DFT results

We ran a thermal average over PBEsol's bands (fitted to HSE06's) on tetragonal barium molybdate (carriers: electrons) (remark: not converged) and found that its HSE06 conductivity effective mass of electrons is 2.908 mₑ.